DFT results

Task: estimate the r2SCAN+rVV10 result for K$_2$S (potassium sulphide) [No. 62].
Answer: magnetic moment per atom 0.00 μ_B/atom

Task: estimate the DFT-PBEsol result for RuZn$_3$ [No. 221].
Answer: ω$_{ln}$ 12.5 meV, clean-limit London penetration depth 48 nm, clean-limit coherence length 3834 nm and electron–phonon coupling constant times mean square phonon energy 78 meV²

Task: estimate the rev-vdW-DF2 result for FeOCl-type zirconium nitride bromide.
Answer: E$_f$ -1.73 eV/atom

Q: What does DFT (r2SCAN) give for LaIr2Si2N [I4/mmm]?
A: The mean atomic volume is 16.0 A^3/atom.

Q: What does r2SCAN, of the electrons alone, at long wavelengths give for YCuS$_2$ [No. 62]?
A: The birefringence is 0.183 and the refr. index is 2.679.

Q: What does the Bethe-Salpeter equation (on r2SCAN's bands) give for Cs$_2$CuScCl$_6$ [No. 225]?
A: The BSE binding energy of the lowest singlet exciton is 0.802 eV, the splitting between the lowest singlet and the lowest bright exciton is 19 meV, the total oscillator strength of the lowest bright exciton is 0.13 per nm³ and the lowest bright exciton oscillator strength for optimally polarised light is 0.1 per nm³.

Task: estimate the DFT (r2SCAN) result for GeF2 [Pnma].
Answer: crystallographic density D$_x$ 3.74 g/cm^3, decomposition energy (negative if stable) 17 meV/atom and E$_{coh}$ per atom 4.05 eV/atom
In experiments on GeF2 (P212121), the cohesive energy is 4.19 eV per atom (heats of formation). In experiments on GeF2 (orthorhombic, P212121), the density is 3.64 g/cm³ (298 K).

Task: estimate the r2SCAN+rVV10 result for Tl$_4$SnTeBr$_4$ [No. 160].
Answer: E$_f$ -0.78 eV/atom

Task: estimate the DFT (r2SCAN) result for SrCaS2 [R-3m].
Answer: mean atomic volume 25.3 A^3/atom

Task: estimate the DFT (r2SCAN) result for SrGa$_2$Ge$_2$O$_8$ [No. 14].
Answer: theoretical energy gap 3.94 eV

Q: What does r2SCAN+rVV10 give for Sc$_3$AuHg$_2$N$_2$ [No. 164]?
A: The mean atomic volume is 15.9 A^3/atom.

Task: estimate the r2SCAN+rVV10 result for Pb2SnF6 [P21/c].
Answer: E$_f$ -2.55 eV/atom